At the PBEsol level, Si: the Si(001) surface with 1 Ge and 3 H added, structure 90e324 shows a net change in energy since the start of -0.16 eV.